Relaxed structures from a DFT study of a recoiling Ga atom in InGaAs2; CuAu-ordered zinc blende structure, bonded to 4 As, 144-atom cell at 0 K, 41° from pointing at a bonded neighbour, on a line that passes 1.3 Å from the As atom 4.7 Å ahead

They can include metastable forms, forms that only their symmetry keeps from distorting, and reference structures, such as a clean host or a free molecule. Many lattices were held, and may come from another functional. Learned potentials proposed many of the starting structures, and made any amorphous part.

A supercell after a recoil (72 As, 36 Ga and 36 In atoms), relaxed in r2SCAN:
144
Lattice="12.4592 0 11.8422 0 12.4592 11.8422 -12.4592 0 11.8422" pbc="T T T"
In 0.08 4.046 5.918
As 0.057 1.98 7.529
As 4.209 2.009 7.498
As 0.045 6.121 7.522
As -4.097 1.966 7.556
Ga -6.174 1.995 8.933
Ga -2.015 1.979 8.909
Ga 2.148 1.984 8.871
Ga 6.286 1.979 8.854
Ga -2.025 6.12 8.905
Ga 2.134 6.099 8.857
As 6.283 4.055 10.235
As -2.039 8.213 10.244
As 2.049 8.208 10.199
As -6.174 4.048 10.317
As -2.046 4.051 10.276
As 2.127 4.054 10.253
In 4.214 4.044 11.835
In 8.353 4.039 11.833
In 0.044 4.051 11.849
In 4.116 8.21 11.757
In 0.047 12.368 11.849
In -8.248 0.025 11.918
In -4.105 0.017 11.914
In -8.257 3.961 11.945
In -4.103 8.187 11.861
In 0.016 8.21 11.868
In -4.093 3.953 11.953
As 0.073 1.978 13.444
As 4.212 1.973 13.441
As 8.355 1.971 13.442
As -4.117 6.122 13.453
As 0.042 6.127 13.451
As 4.204 6.125 13.459
As 0.054 10.292 13.453
As -8.11 1.982 13.633
As -4.245 1.972 13.636
Ga -10.289 1.981 14.728
Ga -2.063 1.978 14.729
Ga 6.282 1.921 14.796
Ga 2.136 1.976 14.805
Ga 10.43 1.972 14.806
Ga -2.049 6.112 14.815
Ga 2.105 6.124 14.822
Ga -2.028 10.283 14.817
Ga 2.115 10.295 14.846
Ga 6.284 5.952 14.905
Ga -6.177 6.096 14.884
As -6.18 3.917 15.978
As -6.174 0.298 16.082
As -10.317 4.039 16.162
As -2.034 4.035 16.165
As 2.125 4.048 16.178
As 10.442 4.046 16.177
As -6.175 8.223 16.177
As -2.028 8.204 16.173
As 2.112 8.201 16.18
As 6.285 8.175 16.223
As -2.018 12.362 16.179
As 2.152 12.383 16.173
As 6.281 3.929 16.253
In -8.159 4.058 17.674
In -4.2 4.059 17.666
In 4.279 12.39 17.732
In 4.169 4.039 17.81
In 8.395 4.036 17.805
In 0.027 4.051 17.761
In -8.245 8.216 17.773
In -4.105 8.211 17.773
In 0.033 8.206 17.783
In 4.157 8.209 17.802
In 8.412 8.207 17.8
In -4.093 12.369 17.776
In 0.076 12.369 17.761
As -4.099 2.009 19.336
As -8.251 6.115 19.338
As -4.102 6.112 19.336
As 0.054 1.979 19.369
As 4.206 1.968 19.399
As 0.062 6.123 19.373
As 4.217 6.125 19.388
As 8.353 6.122 19.385
As -8.25 10.293 19.376
As -4.1 10.291 19.375
As 0.06 10.296 19.366
As 4.218 10.311 19.351
As 8.355 10.31 19.351
Ga -2.039 1.984 20.711
Ga -6.177 6.121 20.694
Ga -2.032 6.098 20.701
Ga -10.328 10.32 20.724
Ga -6.174 10.323 20.739
Ga -2.021 10.32 20.723
Ga 2.14 10.292 20.723
Ga 6.287 10.275 20.727
Ga 10.433 10.293 20.722
Ga 2.123 1.981 20.752
Ga 2.137 6.122 20.75
Ga 6.287 6.107 20.777
As -1.941 8.209 22.042
As -2.02 4.052 22.095
As 2.152 4.052 22.118
As -6.176 8.21 22.064
As 2.15 8.214 22.09
As 6.284 8.207 22.099
As -10.319 12.367 22.12
As -6.177 12.376 22.136
As -2.033 12.366 22.121
As 2.139 12.366 22.084
As 6.287 12.363 22.076
As 10.433 12.366 22.082
In -4.009 8.201 23.599
In 0.061 4.049 23.69
In 0.094 8.207 23.708
In 4.215 8.191 23.706
In 0.065 12.368 23.688
In 4.217 12.354 23.678
In 8.358 12.352 23.68
As 0.035 1.979 25.288
As -4.093 6.119 25.303
As 0.067 6.127 25.291
As 4.223 6.125 25.295
As -8.23 10.322 25.324
As -4.12 10.318 25.327
As 0.059 10.291 25.292
As 4.213 10.286 25.287
As 8.362 10.282 25.286
Ga -6.171 8.399 25.437
Ga -1.995 6.121 26.662
Ga 2.156 6.117 26.656
Ga -2.001 10.295 26.685
Ga 2.142 10.287 26.656
Ga 6.288 10.277 26.653
Ga -6.178 10.621 26.902
As -2.003 8.201 28.019
As 2.139 8.208 28.013
As 6.284 12.339 28.026
As -2.039 12.378 28.015
As 2.13 12.364 28.018
In 0.076 8.206 29.62
In -4.168 12.387 29.572
In 0.041 12.367 29.603
In 4.203 12.37 29.62
As 0.053 10.293 31.206

A supercell after a recoil (72 As, 36 Ga and 36 In atoms), relaxed in r2SCAN:
144
Lattice="12.4592 0 11.8422 0 12.4592 11.8422 -12.4592 0 11.8422" pbc="T T T"
In 0.04 4.02 5.92
As 0.03 1.941 7.524
As -4.104 1.952 7.514
As 4.2 1.954 7.5
As 0.049 6.117 7.491
Ga -6.157 1.936 8.908
Ga -2.048 1.934 8.899
Ga 2.121 1.953 8.866
Ga 6.275 1.954 8.868
Ga -2.02 6.112 8.858
Ga 2.118 6.118 8.871
As -6.179 4.034 10.236
As -2.011 4.039 10.216
As 2.125 4.034 10.225
As 6.277 4.032 10.23
As -2.019 8.175 10.241
As 2.122 8.188 10.237
In -4.082 4.017 11.805
In 0.054 4.03 11.828
In 4.199 4.035 11.827
In 8.357 4.044 11.822
In -8.275 4.057 11.805
In -4.102 8.169 11.831
In 0.054 8.18 11.842
In 4.203 8.184 11.829
In 0.062 12.338 11.829
As -3.987 1.844 13.264
As -8.386 1.956 13.346
As 0.087 1.951 13.422
As 4.208 1.955 13.421
As 8.343 1.961 13.418
As -4.105 6.084 13.426
As 0.052 6.101 13.434
As 4.201 6.107 13.429
As 0.048 10.263 13.429
Ga -1.998 1.926 14.746
In -6.168 1.939 14.761
Ga -10.384 1.955 14.785
Ga 2.146 1.953 14.796
Ga 6.276 1.958 14.787
Ga 10.407 1.955 14.787
Ga -2.03 6.1 14.79
Ga 2.128 6.104 14.798
Ga 6.281 6.094 14.789
Ga -6.178 6.154 14.793
Ga -2.032 10.263 14.787
Ga 2.122 10.26 14.793
As -2.037 4.005 16.125
As -2.03 8.183 16.148
As 6.295 8.172 16.13
As -10.342 4.025 16.159
As 2.139 4.026 16.164
As 6.28 4.025 16.156
As 10.428 4.03 16.156
As -6.169 4.137 16.212
As -6.179 8.222 16.156
As 2.123 8.187 16.158
As -2.033 12.337 16.153
As 2.123 12.339 16.154
In 0.041 4.02 17.732
In 4.215 8.189 17.733
In 8.356 8.183 17.749
In -8.269 4.046 17.763
In -4.077 4.043 17.772
In 4.215 4.023 17.768
In 8.356 4.027 17.755
In -8.247 8.202 17.767
In -4.101 8.186 17.751
In 0.041 8.196 17.754
In -4.103 12.337 17.756
In 0.045 12.338 17.75
In 4.185 12.312 17.774
As -4.103 1.951 19.348
As 0.05 1.954 19.343
As 0.037 6.105 19.328
As 4.207 6.115 19.341
As 8.356 6.107 19.347
As 4.226 1.943 19.373
As -8.264 6.121 19.358
As -4.095 6.12 19.362
As 4.19 10.241 19.366
As 8.364 10.243 19.369
As -8.235 10.275 19.378
As -4.101 10.26 19.353
As 0.033 10.269 19.362
Ga -2.025 1.949 20.71
Ga 2.131 1.954 20.707
Ga -6.182 6.109 20.712
Ga -2.021 6.113 20.717
Ga 2.115 6.113 20.687
Ga 6.28 6.109 20.711
Ga 10.439 10.249 20.723
Ga -10.339 10.257 20.703
Ga -2.043 10.269 20.735
Ga 2.112 10.251 20.721
Ga 6.277 10.258 20.718
Ga -6.152 10.276 20.75
As -2.026 4.031 22.07
As 2.113 4.043 22.052
As -6.177 8.181 22.08
As -2.02 8.183 22.083
As 2.118 8.175 22.076
As 6.278 8.181 22.08
As -10.324 12.329 22.062
As -2.117 12.323 22.146
As 2.106 12.336 22.072
As 6.272 12.339 22.075
As 10.44 12.333 22.075
As -6.067 12.337 22.169
In -8.239 12.315 23.649
Ga -4.076 12.318 23.647
In 0.048 4.035 23.668
In -4.099 8.211 23.673
In 0.052 8.18 23.683
In 4.197 8.183 23.671
In 0.027 12.333 23.669
In 4.188 12.337 23.667
In 8.358 12.338 23.666
As -4.101 10.367 25.177
As 0.013 1.957 25.265
As -4.104 6.123 25.263
As 0.051 6.104 25.278
As 4.201 6.111 25.276
As -8.259 10.259 25.27
As 0.058 10.262 25.271
As 4.205 10.263 25.266
As 8.355 10.258 25.262
Ga -2.033 6.107 26.634
Ga 2.126 6.108 26.645
Ga -6.16 10.24 26.598
Ga -2.042 10.284 26.598
Ga 2.134 10.262 26.637
Ga 6.282 10.284 26.629
As -2.043 8.203 27.969
As 2.135 8.189 28.004
As -2.023 12.335 27.989
As 2.135 12.336 28.003
As 6.282 12.349 27.998
As -6.177 12.213 28.069
In 0.037 8.192 29.572
In -4.078 12.314 29.615
In 0.051 12.336 29.591
In 4.21 12.336 29.602
As 0.045 10.256 31.184
